DFT results

At the r2SCAN level, the (11-1) surface of ScMo2O6 [P21/c] shows a surface energy of 0.93 J m⁻².